MgYPd<sub>4</sub>Sn<sub>2</sub>(10-10) surface (R-3m), 6.7 Å film / r2SCAN+SOC / DOS near E<sub>F</sub> (about ±0.2 eV): 0.501 states/eV per atom